Computed values

CdPbSn2Te4 [C2/m, no. 12] by WC (remark: doubtful: it includes the strain energy of another functional's geometry) -> enthalpy of formation -0.28 eV atom⁻¹
CuIn2IrMg4 [P-6m2, no. 187] by HSE06 -> enthalpy of formation -0.26 eV atom⁻¹
AuBaSnZn2 [I4mm, no. 107] by LAK (remark: doubtful: it includes the strain energy of another functional's geometry) -> enthalpy of formation -0.43 eV atom⁻¹
Al2Fe3Sn [P-3m1, no. 164] by LDA -> enthalpy of formation -0.27 eV atom⁻¹
AlF2O6ScSe2 [Pm, no. 6] by optB88-vdW (remark: doubtful: it includes the strain energy of another functional's geometry) -> enthalpy of formation -2.26 eV atom⁻¹
Mo3Ni [Pm-3n, no. 223] by LDA (remark: doubtful: it includes the strain energy of another functional's geometry) -> enthalpy of formation 0.02 eV atom⁻¹
GeO6SSr [P312, no. 149] by PBEsol -> enthalpy of formation -1.80 eV atom⁻¹
TiVTa2C4 [P2/m] by PBEsol -> enthalpy of formation -0.71 eV atom⁻¹
Ba4SSe3 [Pmmm, no. 47] by WC -> enthalpy of formation -2.24 eV atom⁻¹
double perovskite Ba2YSbO6 [Fm-3m] by SCAN+rVV10 -> enthalpy of formation -3.08 eV atom⁻¹
CGeNbTi [P-3m1, no. 164] by PBEsol -> enthalpy of formation -0.76 eV atom⁻¹
LiNbO6Sc2 [R3, no. 146] by vdW-DF2 (remark: doubtful: it includes the strain energy of another functional's geometry) -> enthalpy of formation -3.39 eV atom⁻¹
indium bismuthide [P4/nmm, no. 129] by HSE06 (remark: doubtful: it includes the strain energy of another functional's geometry) -> enthalpy of formation -0.03 eV atom⁻¹
KLiNaTe4V [I-4, no. 82] by SCAN+rVV10 -> enthalpy of formation -0.68 eV atom⁻¹
CrFeNb2 [Fm-3m, no. 225] by RPA@PBEsol (remark: doubtful: it includes the strain energy of another functional's geometry) -> enthalpy of formation -0.02 eV atom⁻¹
CuGaScTi [P4mm, no. 99] by OFR2 -> enthalpy of formation -0.34 eV atom⁻¹
Ge2MoSi2Ti3 [Pmm2, no. 25] by PBEsol -> enthalpy of formation -0.45 eV atom⁻¹
AsCsMg [C2/m, no. 12] by PBEsol -> enthalpy of formation -0.66 eV atom⁻¹
gold cyanide [P6mm, no. 183] by r2SCAN+D3(BJ) -> enthalpy of formation 0.34 eV atom⁻¹
C2GeSi2Sn [P3m1, no. 156] by HSE06 (remark: doubtful: it includes the strain energy of another functional's geometry) -> enthalpy of formation 0.51 eV atom⁻¹
Hg4MgO5 [I4/m, no. 87] by LDA (remark: doubtful: it includes the strain energy of another functional's geometry) -> enthalpy of formation -0.93 eV atom⁻¹
Ba3Lu2Se6 [I4/mmm] by vdW-DF2 -> enthalpy of formation -2.11 eV atom⁻¹
CN3Ta4 [Pmm2, no. 25] by PBEsol -> enthalpy of formation -1.09 eV atom⁻¹
CdCl3Fr [P63/mmc, no. 194] by PET-MAD-S 1.6 (machine-learned potential) -> enthalpy of formation -1.80 eV atom⁻¹
ScZrF6 [Fm-3m] by MS0 -> enthalpy of formation -3.70 eV atom⁻¹
AgBr6Ca2Li [R3, no. 146] by r²SCAN -> enthalpy of formation -1.92 eV atom⁻¹
Ca8N4Se [F-43m] by HSE06 -> enthalpy of formation -0.90 eV atom⁻¹
Ba2Cd2O2SeTe [P3m1, no. 156] by r²SCAN -> enthalpy of formation -1.81 eV atom⁻¹
Os2Se5 [C2/m, no. 12] by PBEsol -> enthalpy of formation 0.17 eV atom⁻¹
Mg2PN3 [Cmc21] by r2SCAN+D3(BJ) -> enthalpy of formation -1.19 eV atom⁻¹
Ba2LuSbO6 [Fm-3m] by SCAN+rVV10 -> enthalpy of formation -3.07 eV atom⁻¹
As2Ga6InSb5 [R3m, no. 160] by r²SCAN -> enthalpy of formation -0.27 eV atom⁻¹